Simulation summary

formula & space group & functional & result \\
\hline
Mn$_{2}$AuC & P6$_{3}$/mmc & r2SCAN & NN Mn–C separation 2.00 Å; NN Mn–Au separation 2.78 Å \\
Ag$_{2}$MnSb$_{2}$S$_{6}$ & C2/m & r2SCAN & NN Mn–S separation 2.54 Å; NN Sb–S separation 2.61 Å; NN Ag–S separation 2.68 Å \\
CaHfAu$_{2}$ & P4/mmm & r2SCAN & NN Hf–Au separation 2.87 Å; NN Ca–Au separation 3.23 Å \\
C$_{6}$H$_{18}$AsCl$_{2}$NSi$_{2}$ & P$\bar{1}$ & r²SCAN+rVV10 & NN H–C separation 1.09 Å; NN N–Si separation 1.78 Å; NN N–As separation 1.80 Å; NN As–Cl separation 2.24 Å \\
K$_{8}$CmO$_{6}$ & R$\bar{3}$ & r2SCAN & d$_{NN}$(Cm–O) 2.35 Å; NN K–O separation 2.54 Å \\
FeIr$_{2}$ & I4$_{1}$/amd & r2SCAN & NN Fe–Ir separation 2.64 Å \\
SrV2TeO8 & C2/m & r2SCAN & NN V–O separation 1.64 Å; NN Te–O separation 2.11 Å; NN Sr–O separation 2.55 Å \\
La$_{2}$Zn$_{3}$Sn$_{3}$ & Pmmm & r2SCAN & nearest-neighbour spacing d(Zn–Zn) 2.98 Å; NN Zn–Sn separation 2.99 Å; nearest-neighbour spacing d(Sn–Sn) 3.24 Å; NN La–Sn separation 3.27 Å \\
Sc$_{4}$IrTe & Pnma & r2SCAN & NN Sc–Ir separation 2.69 Å; NN Sc–Te separation 2.98 Å \\
C3H3CsN2O3S & P21/c & r²SCAN+rVV10 & NN N–H separation 1.02 Å; NN C–H separation 1.08 Å; NN C–N separation 1.33 Å; nearest-neighbour spacing d(C–C) 1.39 Å; NN O–S separation 1.46 Å; NN Cs–O separation 3.08 Å \\
LaPd$_{8}$Ga$_{4}$ & I4/mmm & r2SCAN & NN Pd–Ga separation 2.59 Å; NN La–Pd separation 2.99 Å \\
AgSn$_{2}$SbTe$_{4}$ & P2/m & r²SCAN+rVV10 & NN Ag–Te separation 2.99 Å; NN Sb–Te separation 3.06 Å; NN Sn–Te separation 3.09 Å \\